DFT results

[r2SCAN meta-GGA] Ag substituting for Ru at the Σ5 (310)[001] symmetric tilt grain boundary in RuAl with the CsCl structure, Ru-site substitution, d = 1.2 Å from the GB plane, GB area per solute 0.84 nm² (remark: not checked against measurements): segregation energy from a substitutional site in bulk RuAl (negative if bound) = 0.40 eV
[GGA-PBEsol] Cu substituting for Al at the coincidence interface of RuAl(110) with Ti-terminated TiN(111), one solute atom per 1.64 nm², matched at 13:21 surface cells, rotated by 11.3°, TiN strained by 1.7% and -1.2% (remark: not checked against measurements; an idealized interface, with no sites tried inside the TiN): segregation energy from a substitutional site in bulk RuAl (negative if bound) (most stable site) = -0.42 eV